DFT results

F on O's site next to a vacancy of O in wurtzite BeO [P63mc] (in its lowest form at each charge) was studied in HSE06 hybrid DFT (remark: its two charges lie on unlike sites or axes; a charge isn't stable at this strain; not checked against measurements), where its (0/-1) charge transition level above the VBM at -2% biaxial strain in the (001) plane equals 7.005 eV.
The complex formed by oxygen at an interstitial site and a beryllium-on-silicon substitution (O_i–Be_Si) in 4H-SiC (most favourable atomic arrangement for each defect charge) was studied in HSE06 hybrid DFT (remark: its two charges lie on unlike sites or axes; a charge isn't stable at this strain; not checked against measurements), where its (-1/-2) charge transition level above the VBM at -2% biaxial strain in the (001) plane equals 1.514 eV.